{"compound": "InSnSb9", "space_group": "R3m", "method": "r²SCAN+rVV10", "plasma frequency anisotropy ωp,mid/ωp,max along the principal axes": 1, "solar absorptance of a flat surface [%]": 22, "light transmittance τv of a layer of thickness 10 nm under daylight illumination [%]": 11, "plasmonic quality factor −ε1/ε2 at 633 nm": 0.71, "R(633 nm) [%]": 78, "reflectivity difference ΔR between polarisations at λ = 633 nm [points]": 6}
{"compound": "InAl2Sb3(001) surface", "space_group": "Amm2", "method": "r²SCAN+rVV10", "remark": "may be polar", "E_surf [J/m2]": 0.68}
{"compound": "Mg2Sn(CN2)N2", "space_group": "P-3m1", "method": "r2SCAN meta-GGA", "ρ [g cm⁻³]": 4.48, "energy relative to competing phases [meV/atom]": 38, "cohesive energy [eV atom⁻¹]": 4.77}
{"compound": "CrRh3", "space_group": "P63/mmc", "method": "r2SCAN meta-GGA", "incompressibility [GPa]": 233}